An In atom (with a share of the trapped electrons; neighbours O at 2.13, 2.13, 2.23 and 2.33 Å; nearest metal In at 2.85 Å; 3.5 Å from the defect) at interstitial H (charge -1; as a hydroxyl; nearest metals Zn at 2.5 Å, In at 2.6 Å, In at 2.9 Å, In at 2.9 Å and In at 3.0 Å) in amorphous indium-zinc oxide (5:1 In:Zn) was studied in r2SCAN (remark: not checked against measurements; a learned potential made the glass; it may ionize in a larger cell; metals trap two of the electrons, and in HSE06 such forms are almost never as stable as charge +1; without the cell's charged background, about 0.2 eV higher per unit of positive charge; with the core hole its sign may differ), where its initial-state In 1s core-level binding energy shift relative to the In average in the defect-free film equals 0.45 eV and its initial-state In 1s core-level binding energy shift relative to the same atom in the defect-free structure equals 0.20 eV.
hexafluorobutadiene adsorbed on fluorinated rutile TiO2(110), with 5.2 terminal F and 5.2 bridging F per nm² (coverage 0.87 per nm², intact) was studied in r2SCAN+rVV10 (remark: not checked against measurements; the gap nearly closes, so it's sensitive to the cell and method; depends on the slab's thickness; the surface is metastable, as it has a lower form), where its binding energy to the surface (negative if bound) equals -0.55 eV.
the reaction Mo(PhMe)2* → Mo(PhMe)* + PhMe* on Mo(110) precovered with 1.1 PhMe per nm² (supercell area of 1.75 nm²) was studied in optB88-vdW//rev-vdW-DF2 (remark: the same calculation in rev-vdW-DF2 missed its lab check on clean surfaces' barriers; the barrier may be far too high, as the path may not begin at the reactant's lowest pose; the path may rise further; any barrier to entering the layer is left out; only an estimate, as no saddle converged), where its saddle-point energy with respect to the gaseous reactant equals -0.61 eV.
Within PBEsol, the band of the antisymmetric Si-O stretch of O bonded to Mg and two Si (one mode per cell) at the reacting site after the step Mg-O-H* + HfCl4 → Mg-O-HfCl3* + HCl (earlier: MgCp2 binds at O-H and loses Cp as CpH, then H2O replaces the grafted group's Cp with OH, releasing CpH) on OH-terminated α-cristobalite SiO₂(101) with 4.9 single Si-OH groups per nm² (1.6 nm² surface cell) (remark: such values missed their lab check in r2SCAN+rVV10; the product may have lower forms) is found to have a harmonic vibrational wavenumber ν̃ of 988 cm^-1.
Within HSE06 on r2SCAN geometries, an In atom (neighbours O at 2.06, 2.11, 2.19 and 2.28 Å; H at 1.80 Å; nearest metal Ga at 3.23 Å; 1.8 Å from the defect) at an O vacancy holding one H (charge 0; as H on metal; the missing O was bonded to 4 In; nearest metals In at 2.2 Å, In at 2.3 Å, In at 2.6 Å, In at 2.7 Å and Ga at 3.6 Å) in amorphous InGaZnO4 of low density (5.53 g/cm³) (remark: not checked against measurements; a learned potential made the glass; this method's Ga and In couplings were 30 to 70% too small in two measured radicals; the isotropic part lacks core polarization; this form is never the stable one in HSE06) is found to have a ¹¹⁵In Fermi contact hyperfine coupling of 350 MHz, a ¹¹⁵In hyperfine coupling tensor principal component (smallest in magnitude) of 337 MHz, a middle eigenvalue of the In-115 hyperfine matrix (ordered by magnitude) of 338 MHz and a principal value of A(¹¹⁵In) with the largest magnitude of 375 MHz.
The As_{Ga}–N_{As} complex in GaAs (charge 0, C3v symmetry, local vibrational mode: the highest of 2, 2-fold degenerate) was studied in r2SCAN, where its ω_harm equals 622 cm^-1, its vibrational wavenumber in the harmonic approximation using a cell with 64 sites and a single k point equals 628 cm^-1 and its ν̃_harm (¹⁴N → ¹⁵N at the defect's N) equals 603 cm^-1.
the breaking of the Ge-Si bond in a cluster model of SiGe, Ge(OH)F₂-SiH₃, on reaction with HF₂⁻ in the aqueous phase (microsolvated by 3 extra waters, 1 mol/L etchant, associative route) was studied in ωB97M-V/C-PCM//B3LYP-D4 (remark: this method missed its lab check; no saddle was found, so a constrained structure stands in for it), where its ΔG_TS1 relative to the sum of the isolated reactants (Ge–F bond making, T = 25 °C) equals 25.7 kJ mol⁻¹.
An O atom (neighbours Ga at 1.79 Å (which has 4 O), In at 2.09 Å (6 O); 3.47 Å from the defect) at an O vacancy (charge +2; the missing O was bonded to 1 In, 1 Ga and 1 Zn; nearest metals In at 2.8 Å, Zn at 2.9 Å, Ga at 3.1 Å, In at 3.3 Å and Ga at 3.5 Å) in a-InGaZnO (In:Ga:Zn = 2:3:1) (1 eV broadening, energies calibrated against the measured ZnO peak) was studied in r2SCAN with a full core hole (remark: such values missed their lab check; a learned potential made the glass; includes a lasting rearrangement of the glass), where its O K-edge absorption threshold (taken at a cross-section of 0.25 Mb) equals 531.04 eV, its E_centroid (O K-edge XAS, 528–548 eV) equals 538.28 eV, its X-ray absorption peak energy E_p (O K edge, 1st of 3 peaks) equals 534.6 eV, its photon energy of O K-edge absorption peak 2 of 3 equals 540.0 eV and its O K-edge absorption peak energy (3rd of 3 peaks) equals 546.8 eV.
Tin atoms randomly occupying ruthenium lattice sites in Ru [P6₃/mmc] (defect-to-lattice-site ratio 3.1:100) was studied in r2SCAN on PBEsol geometries, where its density of states at the Fermi level equals 0.77 states/(eV atom).
Within PBE0-D3(BJ) on r2SCAN+rVV10 geometries, the reaction Ge-Se + NH3 → Ge-NH2 + H-Se of one molecule with one Ge-Se bond in amorphous-phase GeSe (for one 2.51 Å Ge–Se bond selected for low product energy, attacked Ge coordinated by 3 Se, leaving Se by 2 Ge, Ge–Se–Ge angle 101°) (remark: not checked against measurements; a learned potential made the glass) is found to have a pre-reactive complex energy relative to the separated reactants (free molecule and empty glass) of 0.21 eV.
Si on Ga's site next to interstitial N in wurtzite GaN [P63mc] (charge +1, spin 1/2, about Cs symmetry, nucleus: Ga with 4 N at 1.91 to 1.94 Å, 2.6 Å from the atom with the most spin) was studied in r2SCAN on HSE06 geometries, where its ⁶⁹Ga quadrupolar coupling constant C_Q equals 32.7 MHz and its N↑ − N↓ in the atom's Voronoi cell equals 0.024 electrons.
Pt_{C} in C [Fd3̄m] (charge +2, atom: C with 3 C at 1.50 to 1.51 Å and 1 Pt at 1.85 Å, 1.9 Å from the defect) was studied in HSE06 ΔSCF on r2SCAN geometries (remark: such values missed their lab check; one k-point can split like atoms by about 0.3 eV), where its C 1s core-level binding energy shift from the defect-free crystal equals 1.89 eV.